First-principles data

dissociation of adsorbed cyclo[C(CH3)(SiI)CHCHCHCH] into adsorbed methylcyclopentadienyl (MeCp) and adsorbed SiI on the Sc/Si-terminated (010) surface of ScSi, with lattice axes c < a < b
functional: r2SCAN+rVV10//rev-vdW-DF2
remark: the same calculation in rev-vdW-DF2 missed its lab check; the path may rise further; the barrier may be far too high, as the path may not begin at the reactant's lowest pose; only an estimate, as no saddle converged; further bonds break past the saddle
reaction barrier measured from the adsorbed reactant: 0.93 eV

chd* → cyclo[CH2CHCHCHCHCH]* + H* on Mo(110) with 2.7 CH2CHCH2 nm⁻² preadsorbed, 1.12 nm² cell, chd: 1,3-cyclohexadiene
functional: r2SCAN+rVV10//rev-vdW-DF2
remark: the same calculation in rev-vdW-DF2 missed its lab check on clean surfaces' barriers; the layer rearranges into a higher form than its reference, and a lower one may exist
reaction barrier measured from the adsorbed reactant: 0.13 eV
coverage-induced shift of the transition-state energy from its clean-surface value, both relative to the gas phase: 0.92 eV

SiH2I(a) → SiH2(a) + I(a) on the Si-terminated (110) face of Mo5Si3
functional: r2SCAN+rVV10//rev-vdW-DF2
remark: the same calculation in rev-vdW-DF2 missed its lab check
reaction barrier measured from the adsorbed reactant: 0.44 eV

the reaction CNH2* → NH2* + C* on Al/Ru-terminated RuAl(110)
functional: RPBE//rev-vdW-DF2
reaction barrier measured from the adsorbed reactant: 1.36 eV

the reaction Sc(N(CH3)2)3* → Sc(CH3NCH2)(N(CH3)2)2* + H* on Al/Sc-terminated Al3Sc(111) precovered with 3.4 N(CH3)2 per nm², 2.03 nm² cell
functional: r2SCAN+rVV10//rev-vdW-DF2
remark: the same calculation in rev-vdW-DF2 missed its lab check on clean surfaces' barriers; the layer rearranges into a higher form than its reference, and a lower one may exist; an adsorbed state may be short-lived; the surface itself rearranges
reaction barrier measured from the adsorbed reactant: 0.87 eV

(CH3)3CNH2(ads) → CH3C(CH2)(CH3)NH2(ads) + H(ads) on acetylacetonate-covered Ru(0001) (2.5 ligands/nm²), 1.59 nm² cell, acac: acetylacetonate
functional: rev-vdW-DF2
remark: this method missed its lab check on clean surfaces' barriers
reaction barrier measured from the adsorbed reactant: 0.46 eV

surface reaction cyclo[CH(SiCl3)CHCHCHCH]* → (Cp)* + SiCl3* on ZrSi2(021) (Si-terminated, lattice axes ordered c < a < b)
functional: r2SCAN+rVV10//rev-vdW-DF2
remark: the same calculation in rev-vdW-DF2 missed its lab check
reaction barrier measured from the adsorbed reactant: 2.06 eV
transition-state energy referenced to the vapour-phase reactant: 0.38 eV

reaction Pt(CH3)3(Cp)* → Pt(CH3)2(Cp)* + CH3* on Si-terminated PtSi(011) (axes b < a < c) precovered with 17.7 Pt per nm², in-plane cell area 1.58 nm²
functional: RPBE//rev-vdW-DF2
remark: an adsorbed state may be short-lived; the barrier may be far too high, as the path may not begin at the reactant's lowest pose
reaction barrier measured from the adsorbed reactant: 1.15 eV

the reaction cyclo[C(CHC)CCHCHCH]* → cyclo[C(CH)CCHCHCH]* + C* on Al-terminated Ni2Al3(10-11)
functional: optB88-vdW//rev-vdW-DF2
remark: the same calculation in rev-vdW-DF2 missed its lab check
reaction barrier measured from the adsorbed reactant: 1.07 eV

SiH2I–I bond-breaking step SiH2I2* → SiH2I* + I* on Si-terminated CoSi2(111) with 1.8 PF3 nm⁻² preadsorbed, in-plane cell area 1.12 nm²
functional: rev-vdW-DF2
remark: this method missed its lab check on clean surfaces' barriers
reaction barrier measured from the adsorbed reactant: 0.56 eV
transition-state energy relative to the separately adsorbed products: 1.66 eV
coverage-induced shift of the transition-state energy from its clean-surface value, both relative to the gas phase: 0.09 eV

C–SiI bond scission in cyclo[CH(SiI)CHCHCHCH]* giving (Cp)* + SiI* on Ni/Si-terminated NiSi(010) (lattice axes b < a < c)
functional: RPBE//rev-vdW-DF2
reaction barrier measured from the adsorbed reactant: 0.56 eV

the reaction Al(CH3)2Cl* → Al(CH3)2* + Cl* on Al/Ni-terminated NiAl(110) precovered with 2.4 acac per nm², 1.64 nm² cell, acac: acetylacetonate
functional: optB88-vdW//rev-vdW-DF2
remark: the same calculation in rev-vdW-DF2 missed its lab check on clean surfaces' barriers; the saddle has no imaginary mode on a rigid slab
reaction barrier measured from the adsorbed reactant: 0.02 eV
transition-state energy referenced to the vapour-phase reactant: -1.23 eV

Cu(hfac)(cod)* → Cu(cyclo[CH2CH2CHCHCH2CHCHCH])(hfac)* + H* on the Al-terminated θ-CuAl2(001) surface with 3.8 C2H5 nm⁻² preadsorbed, 1.83 nm² cell, cod: 1,5-cyclooctadiene, hfac: hexafluoroacetylacetonate
functional: rev-vdW-DF2
remark: this method missed its lab check on clean surfaces' barriers; the layer rearranges into a higher form than its reference, and a lower one may exist; an adsorbed state may be short-lived; it may split as it lands; the surface itself rearranges
reaction barrier measured from the adsorbed reactant: 1.43 eV

the reaction Ti(C6H6)2(NH3)* → Ti(C6H6)2* + NH3* on N/Ti-terminated TiN(100)
functional: rev-vdW-DF2
remark: this method missed its lab check
reaction barrier measured from the adsorbed reactant: 0.21 eV

H2O2(a) → OOH(a) + H(a) on the Co(0001) facet
functional: RPBE//rev-vdW-DF2
remark: only an estimate, as no saddle converged; a reactant or product has no intact minimum; further bonds break past the saddle
reaction barrier measured from the adsorbed reactant: 0.80 eV
transition-state energy referenced to the vapour-phase reactant: 0.76 eV

Cl transfer from adsorbed SiClI to the Mo/Si-terminated tetragonal MoSi2(110) surface to give SiI* and Cl*
functional: RPBE//rev-vdW-DF2
reaction barrier measured from the adsorbed reactant: 0.34 eV